First-principles data

- HfZrSi₂O₈ (space group C222): r²SCAN heat of formation -3.10 eV/atom
- niobium arsenide (NbAs) (space group Fm3̄m): GGA-PBE (remark: doubtful: it includes the strain energy of another functional's geometry) heat of formation -0.22 eV/atom
- ScGaN2 (space group P3m1): GGA-PBEsol heat of formation -1.14 eV/atom
- zinc tin nitride (ZnSnN₂) (space group P6̄m2): GGA-PBE heat of formation 0.31 eV/atom
- Ru4GeSi3 (space group R3): GGA-PBE (remark: doubtful: it includes the strain energy of another functional's geometry) heat of formation -0.48 eV/atom
- Ba₃O₂Te (space group I4/mmm): SevenNet-0 (machine-learned potential) heat of formation -2.03 eV/atom
- SnGeSi (space group P3m1): GGA-PBE heat of formation 0.14 eV/atom
- Li5ClBr4 (space group I4/mmm): PBEsol+D3 heat of formation -1.90 eV/atom